Formula & Case & Functional & Remark & Initial-state Zn 1s binding-energy shift (relative to its element's mean in the defect-free film) [eV] & Initial-state Zn 1s binding-energy shift (relative to the same atom without the defect) [eV] \\
\hline
amorphous form of InGaZnO4 & Zn atom (bonded to 5 O; 2.54 Å from the defect) at interstitial H (charge +1; as a hydroxyl; nearest metals Ga at 2.5 Å, Zn at 2.5 Å, Zn at 2.7 Å, Ga at 2.7 Å and Ga at 2.8 Å) & DFT-r2SCAN & not checked against measurements; a learned potential made the glass; includes a lasting rearrangement of the glass; without the cell's charged background, about 0.2 eV higher per unit of positive charge; with the core hole its sign may differ & -0.32 & 0.10 \\